Computed values

Within BEEF-vdW, a neutral missing Nb atom (VNb) (next to 6 Mo, 6 Nb and 2 W) in Nb5W2Mo5 (space group C2/m) (36-atom supercell) is found to have a density of states within about 0.4 eV of the Fermi level of 0.716 states/eV per atom.
Within HSEsol, LaScCu4 (space group P6/mmm) is found to have a density of states within about 0.4 eV of the Fermi level of 0.558 states/eV per atom.
Within r2SCAN+SOC, neutral B in an interstitial position (B(i)) in Au7Cu2 (space group P-62m) (27-atom supercell) (remark: doubtful) is found to have a density of states within about 0.4 eV of the Fermi level of 0.290 states/eV per atom.
Within TASK, Ni at the Ge position (NiGe) in MnGaGe (space group P4/nmm) (1 of 8 replaced) is found to have a density of states within about 0.4 eV of the Fermi level of 0.407 states/eV per atom, a spin polarisation near the Fermi level of -29.32 %, a net spin moment of the cell of 25.76 μB and a largest spin moment on one atom of 3.388 μB.